DFT results

rhombohedral perovskite lanthanum aluminate, gadolinium incorporated on the aluminum sublattice; DFT (r2SCAN); number of unpaired spins in the +1 charge state (4f electrons not counted): 1; number of unpaired spins in the 0 charge state (4f electrons not counted): 0.0